Calculated properties

## CrTiHfN3 [Imm2], (010) surface, 8.6 Å film
HSE03 results
remark: doubtful
magnetization M: 0.4 Bohr magnetons per atom

## CuSi2P3 [P3m1], neutral Cu vacancy, 24-atom cell
PBE results
mean radial shift ⟨Δr⟩ of the defect's first neighbours (negative if inward): -0.214 angstrom
displacement d_max of the most displaced host atom: 0.274 angstrom

## 1T-TaS2 [P-3m1], Bi dopant on a Ta site (BiTa), 25% Bi
PBE+D3(BJ) results
N(E) within ~0.4 eV of E_F: 0.336 states/eV per atom

## TiW [Cmmm], (010) face, 9.0 Å film
r²SCAN results
N(E) within ~0.2 eV of E_F: 1.390 states/eV per atom

## PdNi2 [P-3m1], (10-10) surface, 4.6 Å film
r²SCAN results
vacuum work function: 4.7 eV

## Li2AuGa [F-43m], (110) face, 10.9 Å film
r²SCAN results
N(E) within ~0.2 eV of E_F: 0.338 states/eV per atom

## Hf2AgCd [P4mm], neutral Cd self-interstitial (Cd_i), under -1.5% of biaxial strain in the (001) plane, 32-atom cell
PBE results
N(E) within ~0.4 eV of E_F: 0.495 states/eV per atom

## ZrTiSi4 [F222], Ta dopant on a Zr site (TaZr), 1 in 6
SCAN results
remark: doubtful: it includes the strain energy of another functional's geometry
substitution energy: 0.1 eV

## orthorhombic GeS, N dopant on a S site (NS), 1 in 16
rev-vdW-DF2 results
substitution energy: 2.1 eV

## InGaS3 [Cc], (010) face, 13.3 Å film
PBE results
remark: doubtful: it includes the strain energy of another functional's geometry
surface energy σ: 0.4 J/m²

## InSbSTe2 [R3m], P dopant on a Te site (PTe) (next to 3 Sb), 1 in 14
LDA results
remark: doubtful: it includes the strain energy of another functional's geometry
substitution energy: 0.7 eV

## TiRuO4 [Cmmm], (010) face, 6.7 Å film
r²SCAN results
N(E) within ~0.2 eV of E_F: 0.062 states/eV per atom
spin polarization P close to the Fermi level: -93.42 %
max. atomic spin moment m_s: 1.004 μ_B

## LiIr3 [Imm2], Pd dopant on an Ir site (PdIr) (next to 8 Ir and 4 Li), 3.7% Pd
PBEsol results
length of lattice vector a: 2.668 angstrom
b: 8.679 angstrom
length of lattice vector c: 4.655 angstrom
mean dopant–neighbour distance over the 12 closest atoms: 2.675 angstrom
relative change in volume per atom: 0.025 %

## B2 CoAl [Pm-3m], (110) face, 6.0 Å film
r²SCAN results
remark: doubtful: it includes the strain energy of another functional's geometry
surface energy σ: 2.5 J/m²

## chalcopyrite AgGaS2, (110) face, 8.2 Å film
PBEsol results
remark: doubtful: it includes the strain energy of another functional's geometry
surface energy σ: 0.4 J/m²

## Co2Al3 [C2/m], (100) face, 11.1 Å film
r²SCAN results
N(E) within ~0.2 eV of E_F: 0.517 states/eV per atom